Computed values

3R-TaS2 was studied in HSE06, where its calculated bandgap equals 0.5 eV.